Calculated properties

Within r²SCAN + a Boltzmann size-effect model, hexagonal Ti2InC (P63/mmc, no. 194) ((0001) top surface, current in that plane and perpendicular to [11-20], single crystal with fully diffuse surfaces) (remark: not checked against measurements; its bulk resistivity comes from a calculation that missed its lab check) is found to have a thin-film resistivity at 295 K (5 nm thick) of 13.5 μΩ cm, a thin-film resistivity at 295 K (10 nm thick) of 11.2 μΩ cm and a thin-film resistivity at 295 K (20 nm thick) of 9.81 μΩ cm.

cubic Nb (niobium) (Im-3m, no. 229) (averaged over orientations, single crystal with fully diffuse surfaces) was studied in r²SCAN + spin-orbit coupling + a Boltzmann size-effect model (remark: the phonons aren't converged), where its thin-film resistivity at 295 K (5 nm thick) equals 23.5 μΩ cm, its thin-film resistivity at 295 K (10 nm thick) equals 21.4 μΩ cm, its thin-film resistivity at 295 K (20 nm thick) equals 20.4 μΩ cm and its thin-film resistivity at 295 K (50 nm thick) equals 19.9 μΩ cm.

CuAuSn (I4/mmm) ((100) top surface, current in that plane and perpendicular to [010], single crystal with fully diffuse surfaces) was studied in r²SCAN + a Boltzmann size-effect model (remark: not checked against measurements; its bulk resistivity comes from a calculation that missed its lab check), where its thin-film resistivity at 295 K (5 nm thick) equals 25.9 μΩ cm, its thin-film resistivity at 295 K (10 nm thick) equals 21.2 μΩ cm and its thin-film resistivity at 295 K (20 nm thick) equals 18.5 μΩ cm.

Within RPBE + a Boltzmann size-effect model, orthorhombic nickel monosilicide (Pnma, no. 62) (averaged over orientations, single crystal with fully diffuse surfaces) (remark: not checked against measurements; its bulk resistivity comes from a calculation that missed its lab check) is found to have a thin-film resistivity at 295 K (5 nm thick) of 22.5 μΩ cm, a thin-film resistivity at 295 K (10 nm thick) of 16.5 μΩ cm, a thin-film resistivity at 295 K (20 nm thick) of 13.3 μΩ cm and a thin-film resistivity at 295 K (50 nm thick) of 11.4 μΩ cm.

D022 NbPd3 (I4/mmm) ((111) top surface, current in that plane and perpendicular to [1-10], single crystal with fully diffuse surfaces) was studied in r²SCAN + a Boltzmann size-effect model (remark: not checked against measurements; its bulk resistivity comes from a calculation that missed its lab check), where its thin-film resistivity at 295 K (5 nm thick) equals 40.7 μΩ cm, its thin-film resistivity at 295 K (10 nm thick) equals 30.0 μΩ cm and its thin-film resistivity at 295 K (20 nm thick) equals 24.1 μΩ cm.

Within r²SCAN + a Boltzmann size-effect model, FeB-type hafnium monosilicide ((001) top surface, current in that plane and perpendicular to [010], single crystal with fully diffuse surfaces) (remark: not checked against measurements; its bulk resistivity comes from a calculation that missed its lab check) is found to have a thin-film resistivity at 295 K (5 nm thick) of 42.1 μΩ cm, a thin-film resistivity at 295 K (10 nm thick) of 31.4 μΩ cm and a thin-film resistivity at 295 K (20 nm thick) of 25.1 μΩ cm.

tetragonal Au2Be (I4/mmm, no. 139) (averaged over orientations, single crystal with fully diffuse surfaces) was studied in PBEsol + a Boltzmann size-effect model (remark: not checked against measurements; its bulk resistivity comes from a calculation that missed its lab check), where its thin-film resistivity at 295 K (5 nm thick) equals 14.7 μΩ cm, its thin-film resistivity at 295 K (10 nm thick) equals 10.9 μΩ cm, its thin-film resistivity at 295 K (20 nm thick) equals 8.79 μΩ cm and its thin-film resistivity at 295 K (50 nm thick) equals 7.52 μΩ cm.

Within PBEsol + a Boltzmann size-effect model, LuRu (Pm-3m) (averaged over orientations, single crystal with fully diffuse surfaces) (remark: not checked against measurements; its bulk resistivity comes from a calculation that missed its lab check) is found to have a thin-film resistivity at 295 K (5 nm thick) of 16.3 μΩ cm, a thin-film resistivity at 295 K (10 nm thick) of 12.7 μΩ cm, a thin-film resistivity at 295 K (20 nm thick) of 10.9 μΩ cm and a thin-film resistivity at 295 K (50 nm thick) of 9.78 μΩ cm.